Calculated properties

HSE06 on r2SCAN geometries run on reduced-density amorphous InGaZnO4 (ρ = 5.53 g cm⁻³), Zn atom (neighbours O at 1.90 and 1.96 Å; H at 1.55 Å; nearest metal Zn at 2.98 Å; 1.55 Å from the defect) at an O vacancy holding two H (charge 0; as two H on metals; the missing O was bonded to 3 In and 1 Ga; nearest metals Ga at 1.9 Å, In at 2.3 Å, In at 2.4 Å, In at 2.8 Å and In at 3.6 Å) (remark: such values missed their lab check; a learned potential made the glass; includes a lasting rearrangement of the glass) finished: quadrupole coupling C_Q of ⁶⁷Zn = 47.6 MHz, field-gradient asymmetry η = 0.80